Simulation summary

Sc-Pd-Au compound Sc2Pd5Au5 [#12], neutral Au vacancy (V_Au) (next to 2 Au, 8 Pd and 2 Sc), cell size N_atoms = 36
functional: HSE06
density of states within about 0.4 eV of the Fermi level: 0.258 states/eV per atom

Ba-Sr-Pd compound Ba3Sr2Pd [#71], substitutional In on the Pd site (In_Pd), 25% In substitution
functional: HSE06
density of states within about 0.4 eV of the Fermi level: 0.972 states/eV per atom

GaAlNP [P-4m2], O substituting for N, 1 in 8
functional: r2SCAN+rVV10
density of states within about 0.4 eV of the Fermi level: 0.061 states/eV per atom

Pd [Fm-3m], Cu substituting for Pd, 1 in 27
functional: r2SCAN
density of states within about 0.4 eV of the Fermi level: 1.659 states/eV per atom

La-Ni-In compound LaNiIn [#157]
functional: r2SCAN+rVV10
density of states within about 0.4 eV of the Fermi level: 0.685 states/eV per atom

copper zinc rhodium oxide (CuZnRhO4) [#74]
functional: LAK
density of states within about 0.4 eV of the Fermi level: 0.583 states/eV per atom

Sr-Rh-Pt compound Sr6RhPt [#163], substitutional Al on the Pt site (Al_Pt), 1/4 substitution
functional: optB88-vdW
density of states within about 0.4 eV of the Fermi level: 0.691 states/eV per atom

NbMoPt14 [P4/mmm], neutral Pt vacancy (site 4 of 5), 32-atom cell
functional: r2SCAN
density of states within about 0.4 eV of the Fermi level: 0.823 states/eV per atom

Ca-Au-Al-Ga compound Ca2Au10AlGa [#115]
functional: r2SCAN
density of states within about 0.4 eV of the Fermi level: 0.321 states/eV per atom
energy of mixing from CaAu5Ga and CaAu5Al in the I-4m2 structure: -0.865 meV/atom

Ti4MoCo3 [P4/mmm], Hf substituting for Ti (next to 4 Co, 4 Mo and 6 Ti), 1 in 16
functional: r2SCAN+rVV10
density of states within about 0.4 eV of the Fermi level: 0.947 states/eV per atom

zirconium tungsten aluminum carbide (Zr3W3Al2C4) [#156], neutral W-on-Zr antisite defect (W_Zr) (site 3 of 3), cell size N_atoms = 48
functional: HISS
density of states within about 0.4 eV of the Fermi level: 0.329 states/eV per atom

Pt-Cu compound Pt7Cu5 [#25]
functional: r2SCAN+SOC
density of states within about 0.4 eV of the Fermi level: 0.699 states/eV per atom